Calculated properties

| formula | symmetry | system | functional | remark | result |
|---|---|---|---|---|---|
| fluorinated monoclinic HfO2(-111) surface (18.3 F/nm²) | - | C atom (in CH3; bonded to 3 H, and to Hf of the surface) of reacted InMe3 (split into C2H6In (on F) and CH3 (on Hf)), coverage 0.76 per nm² | r2SCAN ΔSCF on r2SCAN+rVV10 geometries | not checked against measurements; the surface is metastable, as it has a lower form; other products may be lower | C 1s BE shift relative to C coordinated to 3 H and one In in trimethylindium (TMI) vapor 0.77 eV; initial-state part of the C 1s shift (relative to C bonded to 3 H and In in gaseous InMe3) 1.55 eV; final-state (screening) part of the C 1s shift (relative to C bonded to 3 H and In in gaseous InMe3) -0.78 eV |
| rutile TiO2 with 1 Ga for Ti and 1 P for Ti in 8 formula units | - | lowest arrangement found, stress-free, space group Cm, the ideal rutile cell's axes a ≤ b | PBEsol on r2SCAN+rVV10 geometries | not checked against measurements; functionals give different space groups | average a-axis dynamical effective charge of gallium 3.71 e; average Ga Born charge Z* parallel to b 3.71 e; site-averaged BEC of Ga along c 4.14 e; average a-axis dynamical effective charge of oxygen -2.64 e; average O Born charge Z* parallel to b -2.64 e; site-averaged BEC of O along c -3.28 e |
| pseudomorphic Ta on Fe(100) | - | 2 monolayers | r2SCAN+rVV10 | - | work function 5.05 eV; minimum first-layer–substrate Fe distance 2.67 Å; first-layer Bader charge per atom 0.49 e; absolute value of the Hirshfeld-projected spin moment per atom, top layer 0.01 μB; first moment of the top layer's d-projected DOS relative to E_F 0.95 eV |
| the aqueous equilibrium [Au(NH3)(H2O)]⁺ ⇌ [Au(NH3)(OH)] + H⁺ | - | - | LC-ωPBE-D3(BJ)/SMD//B3LYP-D4 with no outer waters and a literature proton hydration energy | the same calculation in ωB97M-V/SMD missed its lab check; the method's mean absolute error on like measurements is 4.1 log units | pK_a at 25 °C 5.9 |
| amorphous Al2O3 with 7.2 OH per nm² | - | MoCl5 adsorbed on a full inhibitor layer of hexafluoroacetylacetone (enol) (bound by Hhfac + OH* → C5HO2F6* + H2O; 2.7 per nm²), 1.11 nm² cell | rev-vdW-DF2//r2SCAN+rVV10 | not checked against measurements; one patch of a glass that a learned potential made; the slab has a lower form | molecular E_ads, negative for exothermic adsorption -0.40 eV |
| gaseous Lu(C5H5)3 | - | from the crystal with space group P212121, 4 formula units per primitive cell, hypothetical packing copied from the Yb analogue | rev-vdW-DF2 | - | dipole moment magnitude 0.04 D; harmonic wavenumber of the lowest-frequency vibrational mode 51 cm-1; ⟨Lu–C⟩ 2.629 Å |
| 3-atom Pd cluster on bare NiSi(010), in the setting Pnma, whose b is the shortest axis | - | lowest form found, including any reaction with the surface | r2SCAN+rVV10 | this method missed its lab check; may include a change of the surface itself; it reacts with the surface, and a lower structure may well be missing; this method wrongly makes the bulk metal magnetic; the thin slab distorts; the surface is metastable, as it has a lower form | E_form per atom (vs. bulk metal) -1.01 eV |
| gas-phase reaction CH2CHCHCCCH2 → CH2CCHCCCH2 + H | - | - | a collision-limit estimate on PBE0-D3(BJ) with Lindemann falloff | not checked against measurements | log10 of the upper-bound rate coefficient in s⁻¹ (300 °C, 100 Pa N2 buffer gas) -16.1 |
| amorphous oxide of Ga and Zn in the atomic ratio 2:1 | - | O atom (bonded to 3 Ga; 1.63 Å from the defect) at interstitial H (charge -1; as a hydroxyl; nearest metals Ga at 2.4 Å, Zn at 2.4 Å, Ga at 2.7 Å, Ga at 2.9 Å and Ga at 2.9 Å) | HSE06 on r2SCAN geometries | such values missed their lab check; a learned potential made the glass; metals trap two of the electrons, and in HSE06 such forms are almost never as stable as charge +1; includes a lasting rearrangement of the glass | ¹⁷O quadrupolar coupling constant C_Q -2.46 MHz |
| free pair of neutral krypton and platinum atoms | - | lowest electronic state found, relative to the separate atoms | scalar-relativistic r2SCAN | not checked against measurements; lacks spin-orbit coupling, which matters here | E_int at R = 1.8 Å 4.718 eV; E_int at R = 2 Å 1.229 eV; E_int at R = 2.2 Å 0.155 eV; E_int at R = 2.4 Å 0.009 eV; E_int at R = 2.6 Å 0.033 eV |
| β-Ga2O3 (C2/m) containing Hf_Ga defects at 9.5×10²⁰ cm⁻³ (2.5% of all Ga sites) | - | periodic array of neutral dopants, site beside 6 O, at the undoped r2SCAN lattice, no spin-orbit coupling | LAK on r2SCAN geometries | the same calculation in HSE06 missed its lab check | absorption-edge blueshift of the pristine host in the rigid-band approximation (RBA) at equivalent electron doping 1.027 eV; optical mass m_opt of the unperturbed host bands filled to the same electron concentration 0.427 m₀; rigid-band unscreened plasma energy of the pristine host at equal electron density 1.75 eV |
| adsorbed Al5 cluster on the basal plane of monolayer 1T-PtSe2 | - | lowest form found, unreacted with the surface | rev-vdW-DF2 | the same calculation in r2SCAN+rVV10 missed its lab check; rests on an intact structure that is metastable against reacting with the surface; the flat form isn't level | −E_form per atom of the adsorbed cluster, relative to isolated adatoms (positive = stable) 0.32 eV; binding energy of one atom to the rest of the adsorbed cluster, relative to an isolated adatom (positive if bound) 0.39 eV; E_form per atom (vs. bulk metal) 0.99 eV; binding energy per atom relative to free atoms (positive = bound) 2.35 eV; energy to split into supported clusters of 3 and 2 atoms 0.99 eV |
| low quartz (SiO2) | - | Al incorporated on the Si sublattice (Al_{Si}), charge 0, spin 1/2, about C1 symmetry, nucleus: Si with 4 O at 1.60 to 1.62 Å, 3.99 Å from the atom with the most spin | HSE06 | HSE06, which gave the structure, may spread the hole too far; the isotropic part lacks core polarization | Fermi-contact hyperfine coupling a for silicon-29 6.95 MHz; anisotropic HF interaction constant b for ²⁹Si (defined by A∥ = a + 2b) -0.65 MHz |
| MgO | Fm-3m | pair made of H at an interstitial site and H at an interstitial site (H_{i}–H_{i}), charge +1, spin 1/2, about D2h symmetry, nucleus: O with 6 Mg at 2.07 to 2.16 Å, 3.07 Å from the atom with the most spin, mean of 4 alike | HSE06 | this charge is never the stable one | p contribution to the site's PAW-sphere spin magnetisation 0.010 electrons |
| gas-phase formation of Hf(SiHCl2)Cl3 and HCl from HfCl4 and SiH2Cl2 by silylation | - | - | PW6B95-D3(BJ)//ωB97X-D3(BJ) | not checked against measurements | ΔH_r(T = 298 K) 187.3 kJ mol⁻¹ |
| ZrCl4-adsorbed hydroxylated wurtzite ZnO(0001) slab with 5.6 bridging OH/nm² | - | coverage 0.92 per nm², intact | r2SCAN+rVV10 | the slab has an unscreened polarization field; a bond of the surface opens | shortest bond length between an Cl atom of the adsorbate and an Zn atom of the surface 2.40 Å; shortest bond length between an Zr atom of the adsorbate and an O atom of the surface 1.83 Å; largest Zr-Cl bond length change upon adsorption 0.263 Å |
| the gas-phase reaction Mo(CO)5(py) → Mo(CO)4(py) + CO | - | py: pyridine | ωB97M-V//PBE0-D3(BJ) | this method missed its lab check | bond-breaking enthalpy at 298 K 143.7 kJ mol⁻¹; G(products) − G(reactants) at 298 K and 1 bar 93 kJ mol⁻¹; G(products) − G(reactants) at 500 K and 1 bar 57 kJ mol⁻¹; G(products) − G(reactants) at 700 K and 1 bar 21 kJ mol⁻¹ |
| SiMe3(NMe2) adsorbed on Si(111), with one H on each top Si atom | - | coverage 0.87 per nm², intact | r2SCAN+rVV10 | - | E_def,surf 0.00 eV; molecular deformation energy on adsorption 0.00 eV; E_int between the deformed adsorbate and surface -0.38 eV; ΔE_c,nl on adsorption (nonlocal dispersion term) -0.30 eV |
| clean (110) facet of W | - | reaction [C2H3O2]* + MoOCl4 → Cl* + [C2H3O2]MoOCl3* at a full inhibitor layer of acetic acid (bound by AcOH → C2H3O2* + ½ H2; 7.4 per nm²), 1.48 nm² cell | rev-vdW-DF2//r2SCAN+rVV10 | not checked against measurements; from a constrained structure, not a true saddle; its electronic state is in doubt | transition-state energy referenced to the reactants at infinite separation 2.47 eV |
| gas-phase ligand-exchange reaction MoCl4 + Zn(C2H5)2 → Mo(C2H5)Cl3 + Zn(C2H5)Cl | - | - | ωB97X-D3(BJ) | - | ΔS‡(298 K, 1 bar) from separated reactants on the triplet surface -189.9 J/(mol K); change in zero-point energy on going from the free reactants to the triplet transition state 4.5 kJ mol⁻¹ |
| step with initial state cyclo[C(CHC)CHCHCHCH]* and final state CHCHCHCHCCHC* on Ni (111) | - | - | rev-vdW-DF2 | this method missed its lab check | activation barrier relative to the adsorbed reactant 0.86 eV |
| free pair of neutral nitrogen and lutetium atoms | - | lowest electronic state found, spin-unrestricted | scalar-relativistic CCSD(T) | unlike r2SCAN's | net number of unpaired electrons at 0.2 Å 2; net number of unpaired electrons at 0.25 Å 2; net number of unpaired electrons at 0.35 Å 2; net number of unpaired electrons at 0.4 Å 2; net number of unpaired electrons at 0.45 Å 2; net number of unpaired electrons at 0.7 Å 0.00 |
| amorphous indium gallium zinc oxide with an atomic ratio of In:Ga:Zn = 4:2:3 | - | O atom (neighbours Ga at 1.81 Å (which has 4 O), Zn at 1.92 Å (4 O), In at 2.23 Å (5 O); 3.45 Å from the defect) at an O vacancy (charge 0; the missing O was bonded to 2 In and 2 Zn; nearest metals In at 1.7 Å, In at 2.2 Å, Zn at 2.2 Å, Zn at 2.6 Å and In at 3.4 Å) | r2SCAN | not checked against measurements; a learned potential made the glass; with the core hole its sign may differ | initial-state O 1s binding energy relative to the average for oxygen in the defect-free film -0.24 eV; ΔE_B(O 1s, initial state) with respect to the same site in the defect-free cell -0.66 eV |
| polar Pca2₁ phase of Hf0.5Zr0.5O2 with 3.12 cat.% Gd and 3.12 cat.% Ta | - | stress-free, one quasi-random Hf15Zr15GdTaO64 cell, uniform polarization reversal with oxygen crossing the cation planes, through Pbcm | r2SCAN+rVV10 | not checked against measurements | ferroelectric switching barrier 145.7 meV per formula unit; E_reversed − E_initial (dopants fixed in place) 0.7 meV per formula unit; spontaneous polarization P_s (half the switched charge along c) 67.1 μC/cm² |
| the gas-phase dissociative electron attachment e⁻ + ZrF4(NHMe2) → ZrF3(NHMe2) + F⁻ | - | - | r2SCAN-D4//ωB97X-D3(BJ) | not checked against measurements | thermochemical threshold at 0 K 3.45 eV |
| gas-phase ion-pair formation e⁻ + GeCl3(NEtMe) → GeCl3⁻ + NEtMe⁺ (rearranged) + e⁻ | - | - | r2SCAN-D4//ωB97X-D3(BJ) | not checked against measurements | thermochemical threshold at 0 K 4.38 eV |
| polar orthorhombic (Pca21) HfO2 with Gd on 12.5% of the cation sites and compensating vacancies on 3.12% of the O sites | - | (001) film at -2% biaxial strain, one quasi-random Hf28Gd4O62 cell, single domain, axis 1 the long one and 3 along the polarization as counted from fluorite | LDA | not checked against measurements; functionals disagree widely | stress-form piezoelectric constant (e33) -0.62 C/m² |
| a Si vacancy with added H near the interface of SiO2 on the polar faces of 4H-SiC | - | 3.2 Å into the 4H-SiC from interface 1, the Si face, (0001), of 4H-SiC against SiO2 | HISS | one site in one model; the defect moves or rebonds away from this site; not checked against measurements | binding energy of H relative to a free H atom (positive if bound), charge state +2 before and after binding 2.37 eV; binding energy of H relative to a free H atom (positive if bound), charge state +1 before and after binding 3.50 eV; energy cost of removing the bound H as a free atom with E_F at mid-gap of 4H-SiC 3.99 eV |
| aqueous SiCl3-Cl + F⁻ reaction (Si–Cl scission) | - | 3 further explicit waters, etchant at 1 mol/L, associative path | DLPNO-CCSD(T)/CBS//B3LYP-D4 plus ωB97M-V/SMD solvation | this method missed its lab check | Gibbs free energy of the reactant complex relative to the separated reactants at 25 °C 40.7 kJ mol⁻¹; Gibbs free energy change for forming the intermediate adduct from the separated reactants at 25 °C -32.8 kJ mol⁻¹; ΔG(isolated reactants → transition state 2) for cleavage of the Si–Cl bond at 25 °C -18.3 kJ mol⁻¹; Gibbs free energy of the product complex relative to the separated reactants at 25 °C -62.6 kJ mol⁻¹ |
| Ruddlesden-Popper form of Ca2HfO4 | - | stress-free, space group Pbca, the ideal Ruddlesden-Popper cell's axes a ≤ b | PBEsol | the same calculation in r2SCAN+rVV10 missed its lab check | ω_soft (E ∥ a) 93 cm-1; soft-mode frequency along the b axis 93 cm-1; polar soft-mode frequency ω_SM along c 183 cm-1; relative contribution of the soft mode to the lattice dielectric constant along a 0.11; ratio of the soft-mode dielectric strength to the ionic permittivity along b 0.11; proportion of the ionic dielectric response along c arising from the soft phonon 0.26 |
| the gas-phase reaction BiH2(iPr) → BiH + C3H8 | - | - | PBE0-D3(BJ) | - | imaginary frequency of the transition state (absolute value) 1173 cm-1; d(Bi-H) of the breaking bond in the transition state 1.821 Å; d(Bi-C) of the breaking bond in the transition state 2.542 Å; forming C-H bond length in the transition state 1.554 Å |
| polar orthorhombic (Pca21) ZrO2 with Y on 12.5% of the cation sites and compensating vacancies on 3.12% of the O sites, with the dopants filling adjacent cation planes in turn, normal to the polar phase's b axis | - | stress-free, Zr28Y4O62 cell, lowest unconstrained path found for polarization reversal in 32 formula units | PBEsol | not checked against measurements; the polar phase is strongly distorted | ferroelectric switching barrier 4.7 meV per formula unit |